Calculated properties

| Formula | Space group | Case | experimental value | Functional | Result |
|---|---|---|---|---|---|
| BaPdZnAl | R3m | (11-20) surface plane, 10.9 Å slab | - | HSE06 | work function 2.7 eV |
| NiFe | R3m | - | Fe0.5Ni0.5 (alloy, Fm-3m): ordered moment = 2.54 μB (single crystal, for Fe, 300 K, disordered, neutron scattering) | AM05 | density of states within about 0.4 eV of the Fermi level 1.154 states/eV per atom; spin polarisation near the Fermi level -41.57 %; largest spin moment on one atom 2.501 μB |